Within PBEsol, K2TaNbO6 [Cm] (+2% uniaxial strain along [001]) (remark: doubtful) is found to have an average electron effective mass of 0.54 m₀.

Cu<sub>2</sub>CdSnSeTe<sub>3</sub> [Aem2] was studied in PBEsol, where its energy difference ΔE with respect to the Cm ordered configuration equals 1.640 meV atom⁻¹.

Within vdW-DF-C09, MgHgZnTe<sub>3</sub> [Imm2] (strained +5.4% in shear between [010] and [001]) is found to have a calculated minimum vertical band gap of 0.706 eV.

Within PBEsol, NiHgF<sub>6</sub> [R-3] (remark: without LO-TO splitting) is found to have a highest phonon wavenumber at q = 0 (without LO–TO splitting) of 605 1/cm.

Within r2SCAN+D3(BJ), MoW3Se7Te [P3m1] is found to have a calculated band gap E<sub>g</sub> of 0.83 eV.

Within B1WC, C<sub>6</sub>H<sub>15</sub>Cl<sub>3</sub>CuN<sub>2</sub>O [Pna2<sub>1</sub>] (at 1 GPa) is found to have a net magnetic moment μ of 0.04 μB/atom.

Ti<sub>2</sub>Ag<sub>3</sub> [I4/mmm] was studied in PET-OMat-S (machine-learned potential), where its mean atomic volume equals 17.5 Å³/atom.

SnSb<sub>2</sub>Te<sub>4</sub> [R-3m] (under uniaxial strain of +1.5% in the [1-100] direction, other dimensions fixed) was studied in evGW0@r2SCAN, where its calculated minimum vertical band gap equals 0.421 eV.